At the r2SCAN level, Ti<sub>2</sub>Mn<sub>3</sub>Ga (P6<sub>3</sub>/mmc) (remark: the magnetic order is undecided) shows a largest atomic magnetic moment of 2.94 Bohr magnetons, a net magnetization of 0.00 T, a magnitude of the spin polarization at the Fermi level of 0.00 % and a lowest energy among non-FM spin configurations, referenced to FM of -194 meV per magnetic atom. According to r2SCAN+rVV10, Zn<sub>2</sub>TeS (I4/mmm) has a formation enthalpy of -0.48 eV per atom. At the PBEsol level, Y<sub>2</sub>MoFe<sub>3</sub> (P6<sub>3</sub>/mmc) shows a largest atomic magnetic moment of 1.42 Bohr magnetons, a net magnetization of 0.00 T, a magnitude of the spin polarization at the Fermi level of 0.00 % and a lowest energy among non-FM spin configurations, referenced to FM of -20 meV per magnetic atom. According to r2SCAN, HfTi<sub>3</sub> (01-18) (R-3m) has a vacuum work function of 4.03 eV. At the r2SCAN level, Y<sub>2</sub>ZnRuO<sub>6</sub> (Ibca) shows a net magnetic moment μ of 0.00 μ_B/atom. At the r2SCAN+rVV10 level, InSnAs (P-3m1) shows a shear modulus of 25 GPa and a Young modulus of 64 GPa. At the r2SCAN level, CuIn2Si2N5 (Pnma) shows a crystallographic density D<sub>x</sub> of 5.59 g cm⁻³, an energy relative to competing phases of 68 meV atom⁻¹ and an E<sub>coh</sub> of 4.77 eV per atom. According to r2SCAN+rVV10, Al2TiS4 (Pnma) has a net magnetic moment μ of 0.00 μ_B/atom. According to r2SCAN, MgNi<sub>2</sub>Pd<sub>5</sub> (P4/mmm) has a net magnetic moment μ of 0.37 μ_B/atom. According to r2SCAN+rVV10, MgAu<sub>2</sub>S<sub>2</sub> (C222) has a volume of 22.5 Å³ per atom. At the r2SCAN level, Tb2Ru2O7 (Fd-3m) (remark: not an altermagnet, but too close in energy to one to be ranked) shows a current spin polarization P (maximized over direction) of 0.00 %, a largest altermagnetic band splitting of 0.00 eV and an average altermagnetic spin splitting of 0.000 eV. According to r2SCAN+rVV10, TmWO<sub>3</sub>(PO<sub>4</sub>) (P2<sub>1</sub>) has a volume of 12.6 Å³ per atom. According to r2SCAN, ZrNH (Pnma) has a net magnetic moment μ of 0.00 μ_B/atom. According to r2SCAN, CoNiB (101) (P4/mbm) has a surface energy of 2.59 J m-2. According to r2SCAN, Sr<sub>3</sub>ZrSe<sub>5</sub> (P2<sub>1</sub>/c) has a crystallographic density D<sub>x</sub> of 4.74 g cm⁻³, an energy relative to competing phases of 108 meV atom⁻¹ and an E<sub>coh</sub> of 4.64 eV per atom. According to r2SCAN, Ca3Y2Sb4 (P212121) has a net magnetic moment μ of 0.00 μ_B/atom. At the PBEsol level, RbRh<sub>2</sub>F<sub>6</sub> (111) (Fd-3m) shows a vacuum work function of 3.92 eV. According to r2SCAN, CrAu<sub>7</sub>Bi (C2/m) has a largest atomic magnetic moment of 3.78 Bohr magnetons, a net magnetization of 0.00 T, a magnitude of the spin polarization at the Fermi level of 0.00 % and a lowest energy among non-FM spin configurations, referenced to FM of -90 meV per magnetic atom. At the r2SCAN+rVV10 level, Mn2GeSe5 (C2221) shows a volume of 24.1 Å³ per atom. According to r2SCAN+rVV10, RbTlS3 (P21) has a volume of 30.0 Å³ per atom. According to r2SCAN+rVV10, Hg<sub>2</sub>GeSe<sub>4</sub> (Fd-3m) has a net magnetic moment μ of 0.00 μ_B/atom. According to r2SCAN+rVV10, As<sub>5</sub>F<sub>3</sub> (P-3) has a calculated electronic band gap of 1.85 eV. According to r2SCAN, Co3MoN4 (P-43m) has a net magnetic moment μ of 0.00 μ_B/atom. At the r2SCAN+rVV10 level, Co3TiS5 (P-3m1) shows a volume of 15.3 Å³ per atom.